First-principles data

## hydroxyl-covered α-Al₂O₃(0001) surface bearing 15.3 bridging OH groups nm⁻², reaction O-AlMe2* + H2O2 → O-AlMe(OMe)* + H2O (oxidant's insertion; following O-H* + AlMe3 → O-AlMe2* + CH4; the grafted Al is bonded to one O and one OH of the surface), 1.37 nm² surface cell
RPBE//r2SCAN+rVV10 results
remark: not checked against measurements
ΔE_ads before reaction (negative if bound): 0.07 eV
net reaction energy including product desorption, from separated reactants to separated products: -3.63 eV
reaction energy at the most stable site found, from separated reactants to separated products: -3.84 eV
E_rxn with the gaseous product still adsorbed, relative to the separated reactants: -3.93 eV
energy of desorption of the gaseous product: 0.30 eV

## β-Si3N4(0001) with 6.0 NH2 and 6.0 NH per nm², reaction N-H* + Sn(NMe2)4 → N-Sn(NMe2)3* + HNMe2 (first ligand exchange), 1.50 nm² cell
rev-vdW-DF2//r2SCAN+rVV10 results
remark: not checked against measurements
ΔE_ads before reaction (negative if bound): -0.79 eV
net reaction energy including product desorption, from separated reactants to separated products: -0.50 eV
reaction energy at the most stable site found, from separated reactants to separated products: -0.58 eV
E_rxn with the gaseous product still adsorbed, relative to the separated reactants: -0.09 eV

## α-cristobalite SiO2(101) with 4.9 single silanols per nm², reaction O-Zr(C5H5)(NMe2)2* + H → O-Zr(C5H5)(NMe2)* + HNMe2 (ligand's removal by a hydrogen atom; following O-H* + ZrCp(NMe2)3 → O-Zr(C5H5)(NMe2)2* + HNMe2; the grafted Zr is bonded to one O of the surface), 1.63 nm² cell
RPBE//r2SCAN+rVV10 results
remark: not checked against measurements; the surface has already gained unpaired spins
ΔE_ads before reaction (negative if bound): -0.31 eV

## Si₀.₅Ge₀.₅(100) 2×1 with a single H bonded to each dimer atom, etch step H2O2(g) → H2O (near the surface, with no covalent bond to it) + O (on its neighbour Si and a further Si), with the surface's Si-Si parted (the first reaction of H2O2 near the Ge-Si back bond of (*Si)2(*SiH)GeH), at a site where one Si atom starts bonded to Si at 2.35, Ge at 2.38, Ge at 2.40, Ge at 2.41 Å, 1.22 nm² cell
r2SCAN+rVV10 results
remark: not checked against measurements; one random arrangement of the alloy
adsorption energy of the reactant in the initial state, negative when bound: -0.30 eV
energy change from the separated reactants to the product: -5.09 eV